{"formula": "monoclinic IrCo(001) slab", "sg": "C2/m, no. 12", "case": "12.9 Å slab", "xc": "RPBE", "N(E) within ~0.2 eV of E_F [states/eV per atom]": 1.446, "spin polarization near the Fermi level [%]": -15.72, "highest spin magnetic moment among all atomic sites [μB]": 1.645}
{"formula": "monoclinic In₂Sb₂Se₃Te₃", "sg": "Cm, no. 8", "xc": "DFT (LDA)", "remark": "doubtful", "N(E) within ~0.2 eV of E_F [states/eV per atom]": 0.096}
{"formula": "face-centered cubic barium(111) slab", "case": "3.6 Å slab", "xc": "DFT (LDA)", "N(E) within ~0.2 eV of E_F [states/eV per atom]": 3.969}
{"formula": "tetragonal Co₂NiAl(100) slab", "sg": "I4/mmm, no. 139", "case": "3.6 Å slab", "xc": "DFT-PBE", "N(E) within ~0.2 eV of E_F [states/eV per atom]": 1.018, "spin polarization near the Fermi level [%]": -55.63, "highest spin magnetic moment among all atomic sites [μB]": 1.519}
{"formula": "NiAl", "case": "(001) film, about 10 Å thick (on the ordered crystal's own axes)", "xc": "DFT-PBE", "N(E) within ~0.2 eV of E_F [states/eV per atom]": 0.581}
{"formula": "rhombohedral TaSiC₂(112̄0) slab", "sg": "R3m, no. 160", "case": "4.8 Å slab", "xc": "DFT-PBE", "N(E) within ~0.2 eV of E_F [states/eV per atom]": 0.291}
{"formula": "orthorhombic iron diantimonide (FeSb₂)", "sg": "Pnnm, no. 58", "xc": "DFT-PBEsol", "N(E) within ~0.2 eV of E_F [states/eV per atom]": 0.502}
{"formula": "orthorhombic ordered PtGe₀.₅Si₀.₅(100) slab", "sg": "Pmn2₁, no. 31", "case": "7.3 Å slab", "xc": "PW91", "N(E) within ~0.2 eV of E_F [states/eV per atom]": 0.411}